Simulation summary

- monoclinic HfO2, complex formed by Al at the Hf position and Nb at the Hf position, ground-state structure at each charge state q: DD-r²SCAN (remark: not checked against measurements) P_min (q = 0), lowest principal value of the elastic dipole tensor Pij (P > 0 for expansion) -20.3 eV, middle principal value of the elastic dipole tensor Pij at q = 0 (positive = expands the crystal) -11.7 eV, P1 in the 0 charge state (elastic dipole principal values ordered P1 ≥ P2 ≥ P3, positive for dilatation of the crystal) -5.7 eV
- 5-atom palladium cluster supported on monolayer HfS2 in the 1T phase, best structure from the search, no reaction with the substrate: r²SCAN+rVV10 (remark: this method missed its lab check) −E_form per atom of the adsorbed cluster, relative to isolated adatoms (positive = stable) -0.22 eV, reaction energy for cluster(N) → cluster(N−1) + isolated adatom, all adsorbed -0.07 eV, cohesive energy per atom of the adsorbed cluster, including its bonding to the surface, vs. free atoms (positive = bound) 3.45 eV
- capacitor at V = 0 (film: wurtzite Al0.67Sc0.33N (0001), both electrodes: TiN (111) with Ti termination), 8 cation planes thick, ordered alloy with zigzag chains of the minority cation, rock-salt TiN strained to the film, abrupt single-domain model, Ru replacing the metal in the electrode's first plane at the top interface, P pointing away from the top interface: PBEsol on r²SCAN+rVV10 geometries (remark: not checked against measurements; the electrode is strained by up to 5.6%; an electrode reconstructed) through-thickness electric field in the film (positive along P, negative against it) -0.3 MV/cm
- a-InGaZnO (In:Ga:Zn = 2:1:1), O atom (neighbours Ga at 1.83 Å (which has 4 O), Zn at 1.94 Å (4 O), In at 2.11 Å (5 O); 3.02 Å from the defect) at an O vacancy (charge +2; the missing O was bonded to 1 In, 2 Ga and 1 Zn; nearest metals Ga at 2.1 Å, Ga at 2.3 Å, In at 2.7 Å, Ga at 3.0 Å and Zn at 3.0 Å): r²SCAN with half a core hole (remark: such values missed their lab check; a learned potential made the glass; includes a lasting rearrangement of the glass) shift in the O K-edge absorption threshold with respect to the same atom without the defect -0.22 eV, centre-of-gravity shift of the O K-edge absorption spectrum with respect to the same atom in the defect-free cell -0.02 eV
- clean Ir(111), band of the scissor of NH2 bonded to two Ir (2 modes per cell) at the reacting site after the step N2H4 → NH2* + NH2* (N2H4 dissociates at its N-N bond), cell area 1.0 nm²: rev-vdW-DF2 (remark: such values missed their lab check in r2SCAN+rVV10; the product may have lower forms) intensity-weighted average harmonic wavenumber 1480 cm-1
- aqueous-phase oxidation of the Si-Si bond of SiH(OSiH3)2-SiH3 (Si native-oxide cluster model) by H2O2 + NH3, 3 extra explicit H2O, preassociated etchant at 1 mol/L, multistep oxidation: PBE0-D3(BJ)/SMD//B3LYP-D4 (remark: this method missed its lab check; rough, as its top isn't a saddle) largest free energy barrier at 25 °C measured from the reactants or any preceding minimum 56.7 kJ mol⁻¹, log10 k (Eyring, per bond, k in s⁻¹, 25 °C, 1 M preassociated etchant) 2.9
- SnO2 (P4_2/mnm, #136), mode I cleavage on (100), structure type: rutile, bulk interlayer distance at the cut: 0.53 Å, termination: O on each side: r²SCAN (remark: not checked against measurements) Griffith work of fracture after relaxation in a 1×1 in-plane cell (both fracture surfaces together) 2.90 J/m^2, unrelaxed cleavage energy (total for both faces) 3.52 J/m^2, critical cleavage stress σc for rigid separation 27.5 GPa, separation δ at maximum traction 0.49 angstrom, unrelaxed cleavage energy per broken bond 1.68 eV
- W2N (I4_1/amd, #141), K at the W position: RPBE on r²SCAN geometries (remark: not checked against measurements; the host's order may not be its lowest) K impurity formation energy, referenced to bulk K and bulk W 3.08 eV
- Cd-doped 4H-SiC (P6₃mc, 1.3×10²¹ cm⁻³, 2.78% of Si sites substituted), periodically repeated neutral dopants, h site coordinated by 4 C, r2SCAN lattice constants of the pristine host, site symmetry 3m, no SOC: LAK on r²SCAN geometries (remark: not checked against measurements; another form is close in energy, and other methods may prefer it) doping-induced shift ΔE of the lowest sublevel of the split CB edge for minority-spin electrons 0.065 eV, spectral weight of the lowest minority-spin CBM-derived level 70 %, energy shift on doping of the second-lowest component of the split conduction band minimum in the minority-spin channel 0.336 eV, minority-spin spectral weight of the second-lowest level of the split conduction band edge 24 %
- Br in place of one Mo atom 1.7 Å below the Si-terminated hexagonal MoSi2(10-11) surface, Br relaxes off the site: r²SCAN+rVV10 on rescaled rev-vdW-DF2 geometries (remark: the same calculation in rev-vdW-DF2 missed its lab check on pure metals; a host atom moved far off its site; metastable, as a structure with a displaced host atom lies lower; reference state: a host atom moved far off its site) segregation energy E_seg with respect to the same type of site at a depth of 4.6 Å (negative if this site is favoured) -4.71 eV
- Ge (Fd-3m, #227), undissociated screw dislocation with interstitial F at its core,, Burgers vector 1/2⟨110⟩, line along ⟨110⟩, core structure: glide set, reconstructed with a double period, one defect per 16.1 Å of line: r²SCAN (remark: this method missed its lab check in Si; the clean dislocation would itself be charged) dislocation binding energy (positive = attractive), EF at 48% of the gap above the VBM, charge +1 at the core and -1 in the bulk 0.78 eV
- dissociation of adsorbed HCOOH to adsorbed CHOH and O on Ru(0001) with 2.5 preadsorbed acetylacetonate ligands per nm², 1.59 nm² cell, acac: acetylacetonate: rev-vdW-DF2 (remark: not checked against measurements) reaction energy with each species adsorbed separately -0.64 eV
- 2H-MoTe2 (P63/mmc) with Se on 6.25% of the Te sites (1.6×10²¹ cm⁻³), bulk layered crystal, periodic array of neutral dopants, at the undoped r2SCAN+rVV10 lattice, no spin-orbit coupling: LAK on r²SCAN+rVV10 geometries (remark: not checked against measurements) ratio of doped to pristine conduction band velocity where EF would lie with one electron per dopant, corrected for the array's zone folding 0.97, Bloch spectral weight of the unfolded CB where EF would lie if each dopant donated one electron 92 %, projection of the conduction band onto Se atoms at the Fermi energy for one electron per dopant atom 0.8 %, replaced-atom character of the undoped conduction band at the energy corresponding to a filling of one electron per dopant 1.1 %
- reaction 2 Ni(acac)2(g) + 7/2 [Al(N(CH3)2)3]2(g) + 13/2 H2(g) → Ni2Al3(s) + 4 Al(N(CH3)2)2(acac)(g) + 13 HN(CH3)2(g), acac: acetylacetonate: ωB97M(2) with measured sublimation enthalpies and rev-vdW-DF2's formation energy of the solid (remark: the same calculation in ωB97M-V missed its lab check) ΔrH(298 K) 0.62 eV
- m-ZrO2, Co at the Zr position, charge +2, spin 5/2, about C1 symmetry, nucleus: Zr with 7 O at 2.02 to 2.28 Å, 3.93 Å from the atom with the most spin: DD-PBE0 on HSE06 geometries (remark: not checked against measurements; a lower, rearranged state exists; the ground state is unsure) ⁹¹Zr quadrupole coupling constant CQ -44.1 MHz
- Ta5N6 (P6_3/mcm, #193), H_i migration: PBEsol on rescaled r²SCAN geometries (remark: not checked against measurements; the real crystal is probably full of vacancies, unlike this ideal one) Em along [001] (no ZPE) 1.31 eV, ZPE-corrected migration barrier in the [001] direction (ZPE from r2SCAN) 1.13 eV